Computed values

Within LDA+SOC, Sc3AsS2 in P-3m1 is found to have a density of states within about 0.2 eV of the Fermi level of 0.469 states/eV per atom.

Within r2SCAN meta-GGA, Nb2PSi in P4mm, #99 is found to have a density of states within about 0.2 eV of the Fermi level of 0.477 states/eV per atom, a mean Fermi velocity of 4.456 10⁵ m/s, a Drude plasma energy (mean over directions) of 4.428 eV, a Drude plasma energy (in the basal plane) of 5.169 eV, a Drude plasma energy (along c) of 2.323 eV and a resistivity times mean free path, ρλ (mean over directions) of 14.40 10⁻¹⁶ Ω m².

Within DFT (PBEsol), CaCuSi2 in P63/mmc, #194 (remark: doubtful: the k-mesh, or the interpolation on it, may be too coarse) is found to have a density of states within about 0.2 eV of the Fermi level of 0.301 states/eV per atom.

Within WC, In3Sr in R-3m, #166 is found to have a density of states within about 0.2 eV of the Fermi level of 0.382 states/eV per atom and a mean Fermi velocity of 7.343 10⁵ m/s.

Within HISS, AsNSr6 in C2/m, #12 (-3% strain applied along the [100] axis) is found to have a density of states within about 0.2 eV of the Fermi level of 0.639 states/eV per atom, an energy relative to the unstrained cell of 3.705 meV/atom and a uniaxial stress, positive in tension of -0.874 GPa.

AgAuGa4In2La2 in C2, #5 (biaxially strained by -0.8% in the (001) plane) was studied in vdW-DF-C09, where its density of states within about 0.2 eV of the Fermi level equals 0.317 states/eV per atom.

Within LDA (VWN), AlCu2Ti in P63/mmc, #194 is found to have a density of states within about 0.2 eV of the Fermi level of 0.449 states/eV per atom.

Within HSE06 hybrid DFT, CoNiTa in P63/mmc, #194 (keeping the TaIrCo lattice) is found to have a density of states within about 0.2 eV of the Fermi level of 0.305 states/eV per atom, a spin polarisation near the Fermi level of 74.94 % and a largest spin moment on one atom of 1.658 μB.

Within r2SCAN meta-GGA, ordered PdIn0.5Al0.5 in P4/mmm, #123 is found to have a density of states within about 0.2 eV of the Fermi level of 0.314 states/eV per atom, a Drude plasma energy (mean over directions) of 7.502 eV, a Drude plasma energy (in the basal plane) of 7.806 eV, a Drude plasma energy (along c) of 6.854 eV, a resistivity times mean free path, ρλ (mean over directions) of 9.468 10⁻¹⁶ Ω m² and a resistivity times mean free path, ρλ (in the basal plane) of 8.646 10⁻¹⁶ Ω m².

Within SOGGA11, Cu2In in Cmcm is found to have a density of states within about 0.2 eV of the Fermi level of 0.304 states/eV per atom.

Within rVV10, TiMo2Se6 in P3m1 is found to have a density of states within about 0.2 eV of the Fermi level of 0.210 states/eV per atom, a shear modulus (Hill average) of 25.93 GPa, a Young's modulus (Hill average) of 65.71 GPa, an elastic constant C11 of 143.3 GPa, an elastic constant C12 of 45.53 GPa and an elastic constant C13 of 16.81 GPa.

Within v2-sregTM, ordered Sn0.25Si0.25Ge0.5 in P3m1, #156 is found to have a density of states within about 0.2 eV of the Fermi level of 0.072 states/eV per atom.